DFT results

According to LDA, the wurtzite CdSe(11-20) surface (d_slab = 8.6 Å) (remark: doubtful: it includes the strain energy of another functional's geometry) has a surface energy of 0.39 J/m^2.

According to PBE, the AlIn2Sb3(11-20) surface (#156) (d_slab = 6.7 Å) (remark: doubtful: it includes the strain energy of another functional's geometry) has a surface energy of 0.38 J/m^2.

At the PBE level, the FeTiB2(100) surface (#31) (d_slab = 4.5 Å) (remark: not the ground state) shows a surface energy of 3.05 J/m^2.

According to PET-OMat-S (machine-learned potential), the AlPdLi2(110) surface (#216) (d_slab = 6.5 Å) has a surface energy of 0.90 J/m^2.

At the PBE level, the HgTe(10-10) surface (#154) (d_slab = 13.7 Å) shows a surface energy of 0.14 J/m^2.

At the PET-OMAD-S (machine-learned potential) level, the GaIn2P2As(010) surface (#44) (d_slab = 8.3 Å) shows a surface energy of 0.67 J/m^2.

According to PET-OMat-S (machine-learned potential), the SnAlY2Si2(010) surface (#12) (d_slab = 8.3 Å) has a surface energy of 0.93 J/m^2.

According to PBEsol, the marcasite-type FeSe2(010) surface (d_slab = 8.7 Å) (remark: doubtful: it includes the strain energy of another functional's geometry) has a surface energy of 1.24 J/m^2.

At the LDA level, the Co3Nb(0001) surface (#194) (d_slab = 8.3 Å) (remark: doubtful: it includes the strain energy of another functional's geometry) shows a surface energy of 3.17 J/m^2.

According to r2SCAN, the tetragonal MoB(110) surface (d_slab = 5.5 Å) (remark: doubtful: it includes the strain energy of another functional's geometry) has a surface energy of 2.88 J/m^2.

According to PBEsol, the (101) surface of Co2B (I4/mcm) (7.9 Å film) has a surface energy of 3.14 J/m^2.

At the PBE level, the rocksalt ScN(110) surface (#225) (d_slab = 9.6 Å) shows a surface energy of 2.59 J/m^2.